Calculated properties

Calculations on a (211) slab of cubic LaAlO3 with the study of adsorption in HSE06 (starting from r2SCAN's structures) yield an adsorption energy of F by HSE06 of 0.33 eV.

Calculations on a (001) slab of Ba2InGaO5 [Imma, no. 74] with the study of adsorption in HSE06 (starting from r2SCAN's structures) yield an adsorption energy of F by HSE06 of 0.057 eV.